DFT results

[r2SCAN+rVV10] orthorhombic CsPbCl3 in Pnma, no. 62: degree of cancellation of the positive thermal expansivity contribution by negative-γ phonon modes at T = 300 K (r2SCAN meta-GGA) = 6 %